Computed values

Compound  Symmetry  Case  Theory  Remark  Result
gas-phase conversion of Al(CH3)2Cl to Al(SiCl3)(CH3)2 via silylation by SiHCl3 with release of HCl  -  -  PW6B95-D3(BJ)//ωB97X-D3(BJ)  not checked against measurements; the saddle lies below the separated products  activation enthalpy at 298 K (from separated reactants, singlet path) 146.2 kJ/mol
Rh2Si  Pnma  interstitial Si  r²SCAN + defect scattering theory  not checked against measurements; a host atom left its site as it relaxed; may depend on the cell's size  residual resistivity in the dilute limit (averaged over directions) 95.1 μΩ cm per at.%; residual resistivity in the dilute limit (along a) 105 μΩ cm per at.%; residual resistivity in the dilute limit (along b) 109 μΩ cm per at.%; residual resistivity in the dilute limit (along c) 70.9 μΩ cm per at.%